When the (001) surface of FeCr2S4 (space group C2/m) (15.3 Å film) is calculated with HSEsol (remark: doubtful: this k-mesh is coarse for a metal), the work function Φ is 5.18 eV.